First-principles data

When the reaction O-[C5H13O2Si]* + Ru(EtCp)2 → O-Ru(EtCp)* + [C5H13O2Si]EtCp (Ru(EtCp)2 = bis(ethylcyclopentadienyl)ruthenium) at a full inhibitor layer of trimethoxy(propyl)silane (bound by Si(nPr)(OMe)3 + H* → SiC5H13O2* + CH4O; 1.6 per nm²), less one molecule per cell, on a-Ta2O5 (4.7 OH/nm²) (1.27 nm² cell, gas at 10 Pa) is calculated with transition-state theory on optB88-vdW//r²SCAN+rVV10 (remark: not checked against measurements; from a constrained structure, not a true saddle; one patch of a glass that a learned potential made; the final products' energy is unknown; the slab has a lower form; with estimated vibrations), the lg(r_net / s⁻¹) per site, competing pathways excluded, T = 150 °C is -51.4, the lg(r_net / s⁻¹) per site, competing pathways excluded, T = 250 °C is -41.4 and the lg(r_net / s⁻¹) per site, competing pathways excluded, T = 350 °C is -35.1.

When Sn at the Σ5 (310)[001] symmetric tilt grain boundary in bcc Mo (substituting for Mo, 3.19 solute atoms per nm²) is calculated with r²SCAN + Landauer transport (remark: this method missed its lab check on pure metals' clean boundaries; may not be converged), the impurity-induced excess boundary resistance (resistance × area) is 0.416 fΩ m², the specific resistance (resistance × area) is 1.08 fΩ m², the mean electron reflection probability is 57.1 % and the G/A (Landauer) is 0.5266 ×10¹⁵ S/m².

We ran ωB97M-V/SMD//B3LYP-D4 on the aqueous cleavage of the Si-C bond of Si(OH)3-CH2SiH3 (a cluster model of SiC or SiCO) by HF with H3O⁺ (3 further explicit waters, etchant at 1 mol/L, its parts already together, dissociative path) (remark: this method missed its lab check; no saddle was found, so a constrained structure stands in for it) and found that its electronic energy of TS2 (Si-C bond cleavage) relative to the separated reactants is 98.5 kJ/mol and its electronic energy of the third transition state relative to the separated reactants (Si-F forms and 2 H transfers) is 59.0 kJ/mol.

When interstitial Pt atom at an intrinsic stacking fault (ISF) on (111) in cubic Ge in Fd-3m (charge 0) is calculated with HSE06 on r²SCAN geometries (VASP) (remark: not checked against measurements), the segregation energy for the most stable site in the planar fault, with negative values meaning binding is -0.313 eV.

When an H atom (neighbours Ga at 1.68 Å (which has 4 O), Ga at 1.86 Å (3 O); nearest O at 2.48 and 2.60 Å) at an O vacancy holding one H (charge 0; as H on metal; the missing O was bonded to 3 Ga; nearest metals Ga at 1.5 Å, Ga at 1.8 Å, Ga at 2.1 Å, Ga at 3.2 Å and Ga at 3.7 Å) in a-Ga-Zn-O (cation ratio Ga:Zn = 5:1) is calculated with LAK on r²SCAN geometries (remark: a learned potential made the glass; this form is never the stable one in HSE06), the l = 0 component of the spin population in the atom's PAW augmentation sphere is 0.049 electrons.

We ran r²SCAN+rVV10 on a surface O atom (bonded to 2 H and Zr; donating an H bond to O; 0.9 Å above the adsorbate-free surface's top heavy atom) beside reacted acetic acid (split into C2H3O2 (on Zr) and H (on O)) on hydroxylated monoclinic ZrO2(-111), with 4.5 bridging OH per nm² (coverage 0.75 per nm²) (remark: other products may be lower) and found that its smallest bonded O–H distance is 0.97 Å, its longest O–H bond length is 1.00 Å, its bond distance R(O–Zr) is 2.27 Å and its length of the hydrogen bond donated to oxygen, measured between H and the acceptor is 1.66 Å.

When 2H-WS2 (P63/mmc) with a substitutional N_S density of 5.7×10²⁰ cm⁻³ (1.56% of the S sublattice) (bulk layered crystal, periodic array of neutral dopants, at the undoped r2SCAN+rVV10 lattice, no spin-orbit coupling) is calculated with LAK on r²SCAN+rVV10 geometries (remark: not checked against measurements; the mass is rough, as the band is strongly mixed), the folding-corrected band slope dE/dk at the Fermi surface relative to the undoped band's is 0.85.

When (Ca, Hf)-codoped w-AlN with Ca on 16.7% and Hf on 16.7% of cation sites ((0001) film at 0% biaxial strain, one quasi-random Al32Ca8Hf8N48 cell) is calculated with DFT (LDA) (remark: not checked against measurements), the unit-cell dimension a is 3.277 Å and the c-axis length is 5.083 Å.

We ran transition-state theory on r²SCAN+rVV10 on one CO2 molecule in amorphous Si40O40N18C10H14 cell representing SiOCN with 11 at.% H (at one cell's bottleneck, in a ring of 8 Si, 1 C, 2 N and 5 O atoms, centred 2.17 Å from the nearest atom of the undisturbed glass, closest contact C to H 2.35 Å) (remark: not checked against measurements; the glass is a bond-switching model; for the intact gas, which may also react with the glass; uncertain by an order of magnitude or more; a real film may be far more permeable) and found that its base-10 logarithm of the gas permeability of that cell in mol/(m·s·Pa) at 200 °C in the dilute limit is -15.7 and its base-10 logarithm of the gas permeability of that cell in mol/(m·s·Pa) at 400 °C in the dilute limit is -15.7.

When HfO2, tetragonal, S.G. P42/nmc, 6.25% of cation sites occupied by Ti (stress-free, one quasi-random Hf30Ti2O64 cell) is calculated with DFT (LDA) (remark: not checked against measurements; the tetragonal cell is distorted, and is tetragonal only on average; the cell is held, and may deform if free), the mean high-frequency relative permittivity is 5.28.

When the gas-phase dissociation TeCl(OMe) → TeCl + OCH3 is calculated with PBE0-D3(BJ)//ωB97X-D3(BJ) (remark: not checked against measurements), the dissociation energy at 0 K is 2.07 eV.

When the intermediate in the aqueous cleavage of the Si-Ge bond of SiH2(GeH3)-GeH3 (a cluster model of SiGe) by NH3 (3 further explicit waters, etchant at 1 mol/L, direct path with no adduct; at this point: with the bond broken and a new group on the center) is calculated with B3LYP-D4/C-PCM, the interatomic distance r(Si-Ge) for the bond to the departing group is 3.450 Å, the new-bond length d(Si–N) is 1.920 Å and the bond angle between the newly attached and departing groups is 163 deg.

When a shorted capacitor of polar (Pca21) Hf0.5Zr0.5O2 (001) between LaO-ended LaNiO3(001) electrodes (8 cation planes thick, ordered alloy, cubic perovskite LaNiO3 strained to fit the film, abrupt single-domain model, polarization counted from cubic fluorite, planes counted from the interface that the polarization points away from) is calculated with r²SCAN+rVV10 (remark: not checked against measurements; the electrode is strained by up to 6.2%; an electrode reconstructed), the N(EF) in cation plane 1 is 0.0049 per eV per cation, the N(EF) in cation plane 2 is 0.00032 per eV per cation, the N(EF) in cation plane 3 is 1.9e-05 per eV per cation, the N(EF) in cation plane 4 is 1.7e-06 per eV per cation, the N(EF) in cation plane 5 is 4.1e-07 per eV per cation and the N(EF) in cation plane 6 is 4e-06 per eV per cation.

When Zn_ad on Rh(111) is calculated with rev-vdW-DF2, the d(Zn_ads–Rh_surf), shortest is 2.53 Å.

We ran r²SCAN+rVV10 on a (110)-cut slab of B1-ZnO (Fm-3m) with 16 cationic layers and vacuum on both sides (bare) (remark: not checked against measurements; the k-mesh can miss a band edge) and found that its energy from the valence band maximum to the vacuum level (average of both surfaces) is 5.30 eV, its electron affinity averaged over both surfaces is 4.66 eV and its computed band gap (counting any surface states) is 0.6 eV.

We ran DD-r²SCAN on interstitial Ir in α-Al2O3 in R-3c (net spin 0 μB at charge +3 and 1 μB at charge +2, in a metastable form at charge +2) (remark: the same atoms are lower as another defect; such values missed their lab check) and found that its structural relaxation energy of the q = +3 state from the atomic positions of the q = +2 state is 1.98 eV, its Huang–Rhys S of the final charge state +3 after a vertical transition at the geometry of charge state +2 is 29, its effective vibrational quantum ħΩ at charge +3 along the generalized coordinate Q between charge states +3 and +2 is 62 meV, its structural relaxation energy of the q = +2 state from the atomic positions of the q = +3 state is 1.97 eV, its Huang–Rhys S of the final charge state +2 after a vertical transition at the geometry of charge state +3 is 32 and its effective vibrational quantum ħΩ at charge +2 along the generalized coordinate Q between charge states +3 and +2 is 55 meV.